unpassivated clean GaP(110) surface, neutral Ge atom on Ga's site, 1.25 nm² surface cell by RPBE//r2SCAN+rVV10 (remark: r2SCAN+rVV10 missed its lab check) => ΔE$_{seg}$ from layer 6 to the surface layer, negative when the atom prefers the surface layer -0.89 eV, segregation energy from the 6th to the 2nd atomic layer, negative if favorable -0.34 eV, segregation energy from the sixth atomic layer to the third atomic layer, negative if favourable -0.28 eV, ΔE(6→4), negative when favorable -0.14 eV
clean Ni(100) surface, etch step HF(g) → F (on 2 Ni) + H (on 2 Ni) (HF breaking its H-F bond), 0.96 nm² surface cell by rev-vdW-DF2//r2SCAN+rVV10 (remark: not checked against measurements) => forward activation barrier starting from the adsorbed reactant 0.21 eV, energy of the transition state relative to the isolated reactants 0.14 eV, barrier height for the reverse reaction 0.96 eV, max_(i<j) (E$_j$ − E$_i$) along the reaction path 0.21 eV
C (space group Fd-3m), Be on C's site next to a vacancy of C, charge +1, spin 1/2, about Cs symmetry, nucleus: C with 4 C at 1.54 to 1.57 Å, 2.44 Å from the atom with the most spin by PBEsol on HSE06 geometries (remark: may not be the lowest state of this charge) => isotropic ¹³C hyperfine coupling constant 8.27 MHz, ¹³C anisotropic hyperfine parameter b (A∥ = a + 2b) 2.41 MHz, spin density integrated over the atom's Voronoi cell 0.018 electrons
amorphous In-Zn oxide (In:Zn = 1:5), O atom (neighbours Zn at 1.90 Å (which has 3 O), Zn at 1.94 Å (4 O), Zn at 1.98 Å (4 O), Zn at 2.03 Å (4 O); 3.02 Å from the defect) at an O vacancy (charge 0; the missing O was bonded to 1 In and 3 Zn; nearest metals In at 2.1 Å, Zn at 2.2 Å, Zn at 2.5 Å, Zn at 2.7 Å and Zn at 3.1 Å) by LAK on r2SCAN geometries (remark: such values missed their lab check; a learned potential made the glass; it may ionize in a larger cell) => ¹⁷O quadrupolar coupling constant C_Q 3.18 MHz, quadrupole asymmetry parameter η 0.51
a-In–Ga–Zn–O with cation ratio In:Ga:Zn = 1:2:1, Ga atom (bonded to 4 O at 1.81 to 1.88 Å) (the highest in coupling of 3 such), defect-free, melt-quenched sample 6 by r²SCAN (remark: such values missed their lab check; a learned potential made the glass) => ⁷¹Ga quadrupolar coupling constant C_Q 21.0 MHz, quadrupole asymmetry parameter η 0.08
an N dangling bond (backed by three Ga) with added H near the interface of Si3N4 on the polar faces of GaN, 1.1 Å into the GaN from interface 2, the N face, (000-1), of GaN against Si3N4 by r²SCAN (remark: one site in one model; this method missed its lab check) => nitrogen-hydrogen bond length, charge state 0 1.024 Å, harmonic N-H stretch wavenumber, charge state 0 3389 1/cm, fundamental N-H stretch frequency (anharmonic), charge state 0 3232 1/cm, harmonic N-D bond-stretching wavenumber, charge state q = 0 2476 1/cm, N-D local vibrational mode (LVM) frequency with anharmonic correction, charge state 0 2392 1/cm
supported Re_5 cluster on bare WC(0001), W-terminated, lowest-energy 2D structure, lying flat by r2SCAN+rVV10 => minimum Re–Re distance within the cluster 2.53 Å, min. distance to a surface tungsten atom 2.49 Å, sum of the Bader charges of the cluster atoms -1.76 e, cluster net spin magnetic moment from Hirshfeld analysis 0.0 μ_B, adhesion energy of the cluster to the support, without cluster relaxation energy (positive = attractive) 21.01 eV
aqueous cleavage of the Si-O bond of Si(NH2)3-OSiH3 (a cluster model of silicon oxynitride) by HO2⁻ (keeping its O-O bond), 3 added explicit waters, c(etchant) = 1 mol/L, along the associative path by ωB97M-V/SMD//B3LYP-D4 (remark: this method missed its lab check) => G$_{rel}$ of the 3rd intermediate (adduct, T = 25 °C, zero at isolated reactants) 17.1 kJ mol⁻¹, fourth transition-state free energy with respect to infinitely separated reactants (silicon–oxygen bond cleavage, 25 °C) 54.9 kJ mol⁻¹, ΔG of the product complex vs. separated reactants (25 °C) 6.2 kJ mol⁻¹
zinc-blende indium(III) phosphide (space group F-43m), (Cd$_{In}$–C$_{P}$) defect complex, charge -1, spin 1/2, about C3v symmetry, nucleus: In with 4 P at 2.56 to 2.57 Å, 6.24 Å from the atom with the most spin, mean of 3 alike by r2SCAN on HSE06 geometries (remark: rough, as it's sensitive to the k-mesh; the isotropic part lacks core polarization; in a test radical the isotropic part was over 25% off the all-electron value) => A$_{iso}$(¹¹⁵In) 3.31 MHz, anisotropic ¹¹⁵In hyperfine interaction constant b (A∥ = a + 2b) 2.72 MHz
a-In–Ga–Zn–O with cation ratio In:Ga:Zn = 3:2:1, Ga atom (bonded to 4 O; to 5 O without the defect; 2.39 Å from the defect) at an O vacancy (charge 0; the missing O was bonded to 3 In and 1 Ga; nearest metals In at 1.9 Å, In at 2.1 Å, In at 2.4 Å, Ga at 2.4 Å and Ga at 3.7 Å) by r²SCAN (remark: such values missed their lab check; a learned potential made the glass; it may ionize in a larger cell) => ⁷¹Ga quadrupolar coupling constant C_Q 20.7 MHz, quadrupole asymmetry parameter η 0.47
outward transport of fluorine atoms at the NiAl (100) facet terminated by aluminum, 7 F* per cell, areal density 10.6 nm⁻², weakest-binding F emerging from its minimum-energy site ≤ 2.15 Å deep to its minimum-energy surface site, other F* staying adsorbed by RPBE on rescaled rev-vdW-DF2 geometries (remark: not checked against measurements; the saddle leads to a state with a displaced host atom; not the effective barrier, as the route passes a lower minimum that would trap the atom) => transition-state energy relative to the initial state, excluding zero-point energy 0.06 eV
amorphous InGaO_x (In/Ga = 1/2), O atom (bonded to 1 In and 2 Ga at 1.82 to 2.12 Å) (the lower in coupling of 2 such), defect-free, melt-quenched sample 6 by HSE06 on r2SCAN geometries (remark: such values missed their lab check; a learned potential made the glass) => ¹⁷O quadrupolar coupling constant C_Q 5.22 MHz
amorphous In-Ga-Zn oxide (In:Ga:Zn = 10:1:1), O atom (bonded to 2 In and 1 Ga; 3.87 Å from the defect) at an O vacancy (charge +2; the missing O was bonded to 4 In; nearest metals In at 2.2 Å, In at 2.4 Å, In at 2.7 Å, In at 2.8 Å and In at 3.5 Å) by HSE06 on r2SCAN geometries (remark: such values missed their lab check; a learned potential made the glass) => ¹⁷O quadrupolar coupling constant C_Q -3.15 MHz
near-interface oxygen vacancy at the Al$_2$O$_3$/In$_{0.5}$Ga$_{0.5}$As(001) interface with cation termination, 2.0 Å into the amorphous Al2O3 from interface 1, the upper cation-terminated (001) face of In0.5Ga0.5As against Al2O3, total charge 0, reaction: the O vacancy + H2 → 2 H on its cations by RPBE (remark: one path at one site in one model; not checked against measurements) => initial-state energy relative to the isolated neutral site and gas-phase H$_2$ 0.25 eV, E$_{TS}$ − E(site⁰) − E(H$_2$, gas) 0.93 eV, final-state energy relative to the isolated neutral site and gas-phase H$_2$ -0.48 eV
rutile (titania), Ru$_{Ti}$, total magnetization (μB): 2 for q = +2, 3 for q = +1 by r2SCAN + one-dimensional multiphonon theory with HSE06 coupling (remark: depends on the cell's size; other routes probably dominate; such values missed their lab check badly, and real capture can be far faster) => direct MPE electron capture cross section at 300 K (initial charge +2) 1.1e-24 cm²
an extra Ni atom in amorphous Y2Si2O7, charge +2, Fermi level at mid-gap, mean over cells' lowest sites by DD-PBE0 on r2SCAN geometries (remark: not checked against measurements; a learned potential made the glass) => solution energy relative to a free Ni atom -3.39 eV
α-cristobalite SiO$_2$(101) slab with single (Q3) silanols at a coverage of 4.9 nm⁻², surface O atom (bonded to Si, and to V of the adsorbate; 0.4 Å below the adsorbate-free surface's top heavy atom) beside the adsorbed product of the step O-H* + VCl4 → O-VCl3* + HCl, θ = 0.61 nm⁻² by HSE06 ΔSCF on r2SCAN+rVV10 geometries (remark: its lab check passed, but had no case like this; the product may have lower forms) => O 1s binding energy (referenced to the vacuum level of the adsorbate-free surface, calibrated to one measured line) 537.55 eV, O 1s relative binding energy (substrate line set to zero) -0.40 eV
gas-phase dissociative electron attachment e⁻ + Ni(MeCp)F → NiF + MeCp⁻ by CCSD(T)//ωB97X-D3(BJ) (remark: not checked against measurements) => reaction threshold energy from thermochemistry at 0 K 2.33 eV
gaseous PdCl2, name: palladium dichloride by G0W0@ωB97X-D3(BJ)//ωB97X-D3(BJ) (remark: not checked against measurements) => electron binding energy of occupied level 7, numbered downward from the highest with degenerate levels taken together 12.0 eV, electron binding energy of occupied level 8, numbered downward from the highest with degenerate levels taken together 12.2 eV, electron binding energy of occupied level 9, numbered downward from the highest with degenerate levels taken together 12.3 eV, electron binding energy of occupied level 10, numbered downward from the highest with degenerate levels taken together 12.5 eV, electron binding energy of occupied level 11, numbered downward from the highest with degenerate levels taken together 12.6 eV, electron binding energy of occupied level 12, numbered downward from the highest with degenerate levels taken together 13.0 eV
gaseous Ga(OiPr)2, name: diisopropoxogallium by binary-encounter-Bethe (BEB) theory on G0W0 levels//ωB97X-D3(BJ) (remark: not checked against measurements) => Maxwell-averaged electron ionisation rate coefficient ⟨σv⟩ at T$_e$ = 2 eV 5.7e-16 m³/s, Maxwell-averaged electron ionisation rate coefficient ⟨σv⟩ at T$_e$ = 3 eV 4.5e-15 m³/s, Maxwell-averaged electron ionisation rate coefficient ⟨σv⟩ at T$_e$ = 5 eV 3e-14 m³/s, Maxwell-averaged electron ionisation rate coefficient ⟨σv⟩ at T$_e$ = 10 eV 1.6e-13 m³/s
interstitial H near the interface of nitrided SiO2 on Si(110), d = 0.5 Å from interface 1 into a-SiO$_2$, bonding: 1 N (q = +1), 1 Si (q = -1) by HISS (remark: one site in one model; a metastable level in HSE06; the H stays a proton, with its electrons on the stack's own atoms; the same calculation in HSE06 missed its lab check) => ε(0/-1) − E$_{VBM}$, Si 1.28 eV
the gas-phase protolysis SiH3N(CH3)2 + H2O2 → SiH3OOH + HN(CH3)2 by transition-state theory with Eckart tunneling on PBE0-D3(BJ)//ωB97X-D3(BJ) (remark: the same calculation in ωB97M-V missed its lab check on rates) => log10 k at 100 °C (high-pressure limit, k in cm³ molecule⁻¹ s⁻¹) -19.9, log10 k at 200 °C (high-pressure limit, k in cm³ molecule⁻¹ s⁻¹) -18.7, log10 k at 300 °C (high-pressure limit, k in cm³ molecule⁻¹ s⁻¹) -18.0, log10 k at 400 °C (high-pressure limit, k in cm³ molecule⁻¹ s⁻¹) -17.4
Al-terminated Al$_3$Ta(110) surface with one Al atom at 4.0 Å depth replaced by Ir by rev-vdW-DF2 (remark: this method missed its lab check on pure metals) => formation energy of substitutional Ir on the Al site (referenced to the elemental solids) 0.57 eV
corundum (aluminium oxide), (H$_{i}$–La$_{Al}$) defect complex, charge state +1 by r²SCAN => Q_O (Bader, single atom at r = 3.8 Å from the defect centre) -1.67 e, Q_Al (Bader, single atom at r = 4.0 Å from the defect centre) 2.51 e, Q_O (Bader, single atom at r = 4.2 Å from the defect centre) -1.66 e, Q_O (Bader, single atom at r = 4.5 Å from the defect centre) -1.66 e
SiH$_3$SiHSiH$_3$ on Ni/Si-terminated NiSi(111) in the presence of preadsorbed chlorine (6.9 × 10¹⁴ atoms/cm²), surface cell area 1.16 nm² by rev-vdW-DF2 (remark: this method missed its lab check on clean surfaces) => ΔE$_{form}$ (ref. SiH$_4$(g) and H$_2$(g)) -0.47 eV, coverage-induced change in adsorption energy from the clean surface (positive if weaker) 0.70 eV
a-In–Ga–Zn–O with cation ratio In:Ga:Zn = 2:1:3, nearest metal to an H on metal at an O vacancy holding one H (charge +1) by HSE06 ΔSCF on r2SCAN geometries (remark: not checked against measurements; a learned potential made the glass; some sites include a lasting rearrangement of the glass) => dispersion (1 s.d.) of indium 3d core-level shifts among the 7 such sites occupied by indium 0.27 eV, dispersion (1 s.d.) of zinc 2p core-level shifts among the 10 such sites occupied by zinc 0.26 eV
amorphous InGaZnO$_4$ with a surface OH density of 6.9 nm⁻², surface O atom (bonded to Zn and Ga, and to Si of the adsorbate; 0.5 Å below the adsorbate-free surface's top heavy atom) beside intact adsorbed SiH2(NEt2)2, θ = 0.43 nm⁻² by r2SCAN on r2SCAN+rVV10 geometries (remark: one small patch, and a learned potential made the glass; the surface is metastable, as it has a lower form; at best metastable, as a reacted form is lower; a bond of the surface opens) => Bader atomic charge q(O) in the electronic ground state -1.45 e, Bader charge of O with the core hole (hole charge included) -0.88 e
antiparallel CdCl$_2$/HfSe$_2$ heterobilayer with AbC AcB stacking (CdCl$_2$ on top), bottom-up stacking notation, uppercase anions, strained into a commensurate 1×1 cell by r2SCAN+rVV10 (remark: not checked against measurements) => valence band maximum at the Γ point with respect to the top-surface vacuum level -5.909 eV, proportion of the valence-band-edge state localised in layer 1 from the bottom 100 %, proportion of the valence-band-edge state localised in layer 2 from the bottom 0.00 %, E$_{CBM}$ at M w.r.t. the vacuum above the top surface -4.900 eV, layer-projected weight of the conduction band minimum (CBM) on layer 1 from the bottom 100 %, layer-projected weight of the conduction band minimum (CBM) on layer 2 from the bottom 0.00 %
Si-N cleavage reaction in silicon nitride wet etching by aqueous H$_2$PO$_4$⁻ (model cluster Si(NHSiH$_3$)$_2$(NH$_2$)-NHSiH$_3$), 3 added explicit waters, c(etchant) = 1 mol/L, along the associative path by PBE0-D3(BJ)/SMD//B3LYP-D4 (remark: this method missed its lab check; the change with temperature is unreliable; ωB97M-V's Si-N barriers are far below those from measured etch rates) => log10 of the Eyring rate constant per bond (s⁻¹) at 80 °C and 1 M etchant 5.8, log10 of the Eyring rate constant per bond (s⁻¹) at 160 °C and 1 M etchant 5.1
layered hexagonal AlN alloyed with Li and V (8.33% and 8.33% of the cation sublattice, respectively), flat layers imposed, zero pressure, one Al$_{40}$Li$_4$V$_4$N$_{48}$ SQS by HSE06 on r2SCAN+rVV10 geometries (remark: this method missed its lab check) => computed E$_g$ (counting any defect levels) 0.8 eV
freestanding ZrO$_2$ membrane with (210) faces and 12 cation layers, derived from the antipolar orthorhombic Pbca polymorph, indices defined for lattice constants 10.1, 5.3, 5.1 Å, nothing adsorbed by one-shot HSE06 on r2SCAN+rVV10 orbitals and geometries (remark: not checked against measurements) => surface energy per unit area (mean of both faces) 1.5 J/m², energy measured from that of the bulk P21/c monoclinic structure 344.5 meV per cation, parent-crystal ΔE vs. bulk monoclinic (P21/c) 54.5 meV per cation
single cobalt adatom on Cu(111) whose surface layer is a quarter Ge by RPBE (remark: not checked against measurements; the added element's arrangement is assumed) => activation energy for adatom hopping along the easiest direction 0.090 eV, activation energy for adatom exchange with a surface atom 0.346 eV